Simulation summary

[r2SCAN+D4] antifluorite potassium polonide (111), 19.1 Å film (remark: doubtful: it includes the strain energy of another functional's geometry): surface energy = 0.2 J/m²